a pair of neutral Lu atoms in vacuum (lowest electronic state found, spin-unrestricted) was studied in scalar-relativistic Hartree-Fock (remark: unlike r2SCAN's), where its N↑ − N↓ at 0.9 Å separation equals 2, its N↑ − N↓ at 1.2 Å separation equals 4, its N↑ − N↓ at 2 Å separation equals 4, its N↑ − N↓ at 2.2 Å separation equals 4 and its N↑ − N↓ at 2.4 Å separation equals 2.
The reaction O-SiH2(NHtBu)* + NH3 → O-SiH(NH2)(NHtBu)* + H2 (co-reactant's ligand exchange; following O-H* + SiH2(NHtBu)2 → O-SiH2(NHtBu)* + tBuNH2; the grafted Si is bonded to one O of the surface) on (101) face of α-cristobalite (SiO₂) bearing 4.9 single silanols (≡Si–OH) per square nanometre (1.63 nm² cell) was studied in transition-state theory on RPBE//r2SCAN+rVV10 (remark: r2SCAN+rVV10 missed its lab check on barriers; a higher saddle may lie on the way), where its log10 of the rate constant (s⁻¹) for reaction from the adsorbed state at 300 °C equals -3.2 and its log10 of the rate constant (s⁻¹) for reaction from the adsorbed state at 400 °C equals -1.2.
The C_Si-Sc_Si complex in 4H-carborundum (4H polytype, charge -1, on the Si site with 4 C at 1.88 to 1.89 Å, atom: Sc with 4 C at 2.10 to 2.15 Å, part of the defect) was studied in HSE06 ΔSCF on r2SCAN geometries (remark: such values missed their lab check, which had only other elements), where its ΔE_B(Sc 2p) relative to Sc_Si (q = -1) equals -0.05 eV.
Within HSE06 hybrid DFT, C on Al's site next to Zn on Al's site in α-Al2O3 [R-3c] (charge +3, spin 3/2, about C3 symmetry, nucleus: O with 3 Al at 1.86 to 1.94 Å, with the most spin, mean of 3 alike) (remark: a state with opposed spins is lower; the ground state is unsure) is found to have a p-orbital spin population in the atom's PAW sphere of 0.632 electrons.
F(ads) on the Si-terminated (011) face of IrSi (axes b < a < c, the most weakly bound atom of an adsorbed layer of 5.1 F atoms/nm² (4 per cell), with the others left on the surface, most stable site) was studied in rev-vdW-DF2, where its wavenumber ν̃ of the lowest of three localised fluorine vibrations in a static lattice equals 24 cm-1, its F vib. freq. (fixed host, 2nd highest of 3 modes) equals 104 cm-1 and its highest of the three F normal-mode frequencies in a rigid host equals 642 cm-1.
An In atom (bonded to 5 O; 3.53 Å from the defect) at interstitial H (charge -1; as H on metal; nearest metals In at 1.9 Å, In at 2.0 Å, Ga at 3.2 Å, Ga at 3.2 Å and In at 3.5 Å) in amorphous In-Ga oxide (In:Ga = 1:2) was studied in HSE06 on r2SCAN geometries (remark: such values missed their lab check, which had only other elements; a learned potential made the glass; usually not the lowest form at this charge; includes a lasting rearrangement of the glass; the sign means little, as η is near 1), where its ¹¹⁵In quadrupole coupling C_Q (eQV_zz/h) equals -304 MHz.
An Al_N center in wurtzite aluminium nitride [P6₃mc] (net spin 0 μB at charge +4 and 1 μB at charge +3) was studied in HSE06 + one-dimensional multiphonon theory (remark: the same atoms are lower as another defect; one charge is never the lowest (negative U); an unsure charge correction; one vibration describes it poorly; from an extrapolated curve; other routes probably dominate; depends on where the coupling is taken; such values missed their lab check badly, and real capture can be far faster), where its electron trapping cross-section at 300 K, direct multiphonon mechanism, trap charge +4 before capture equals 3.1e-23 cm², its electron trapping cross-section at 150 K, direct multiphonon mechanism, trap charge +4 before capture equals 2.1e-23 cm², its electron trapping cross-section at 450 K, direct multiphonon mechanism, trap charge +4 before capture equals 8.9e-23 cm², its electron capture coefficient C_n at 300 K by direct multiphonon capture, initial charge state +4 equals 6.6e-16 cm³/s and its E_σ for electron capture near 300 K, initial charge state q = +4 equals 0.04 eV.
Within HSE06 hybrid DFT, the Pt_Si-S_Si complex in diamond cubic elemental silicon [Fd-3m] (in its lowest form at each charge) is found to have a minimum principal component of the elastic dipole tensor, charge state +2, Fermi level at the valence band maximum (positive for expansion) of -8.4 eV, a median eigenvalue of P_ij for q = +2 and E_F = E_v (positive = lattice expansion) of -8.4 eV and a maximum eigenvalue of the elastic dipole tensor P_ij for q = +2 and E_F = E_VBM (positive = expansive) of 9.9 eV.
Within r2SCAN meta-GGA, an interstitial nickel impurity in amorphous hydrogenated carbon (a-C:H, 36% H) (charge +1, Fermi level at mid-gap, mean over cells' lowest sites) (remark: not checked against measurements; the glass is a bond-switching model) is found to have a formation energy in the Ni-rich limit (bulk Ni reference) of 2.10 eV and a solution energy relative to a free Ni atom of -2.49 eV.
Within HSE06 hybrid DFT, wurtzite ZnS with Mg on 41.7% of the cation sites (stress-free, one quasi-random Zn28Mg20S48 cell, single domain) (remark: not checked against measurements) is found to have a stiffness coefficient C11 of 106 GPa, a stiffness coefficient C12 of 53 GPa, a stiffness coefficient C13 of 44 GPa, a stiffness coefficient C33 of 116 GPa and a stiffness coefficient C44 of 24 GPa.
An O atom (bonded to C, and to 2 Hf of the surface) of intact adsorbed Cr(CO)6 on hydroxylated (-111) face of monoclinic-phase HfO₂ bearing 2.3 terminal and 2.3 bridging OH groups per square nanometer (coverage 0.76 per nm²) was studied in r2SCAN ΔSCF on r2SCAN+rVV10 geometries (remark: not checked against measurements; a bond of the surface opens), where its O 1s binding-energy shift excluding final-state relaxation, relative to O bound to C in gaseous Cr(CO)₆ equals -1.83 eV.
Within DFT-LDA, Pca2₁ Hf₀.₅Zr₀.₅O₂ ((011) film at 0% biaxial strain, one quasi-random Hf16Zr16O64 cell, lowest unconstrained path found for polarization reversal in 32 formula units) (remark: not checked against measurements) is found to have a polarization switching barrier of 55.8 meV per formula unit.